Formula	Case	Functional	Remark	Perpendicular height of hafnium measured from the outermost atoms of the clean surface [Å]	Distance of Hf from the ideal lattice position [Å]	Hf–Ti NN distance [Å]	Hf–N NN distance [Å]	net charge on hafnium (Bader partitioning) [e]	Maximum atomic displacement d_max in the host [Å]
Hf in place of one N atom in the top plane of the TiN(100) surface	Hf relaxes off the site	rev-vdW-DF2	metastable, as the impurity lies lower away from the site	1.48	1.48	2.76	3.36	-0.23	0.14